Simulation summary

clean (110) surface of GaAs, surface As atom (bonded to 3 Ga and As; 0.2 Å below the adsorbate-free surface's top heavy atom) beside reacted SF6 (split into F3S (with no bond to the surface) and 3 × F (on Ga)), coverage 0.74 per nm² | r2SCAN+rVV10 (remark: other products may be lower) | shortest bond length As-Ga 2.41 Å | longest bond length As-Ga 2.54 Å | bond length As-As 2.61 Å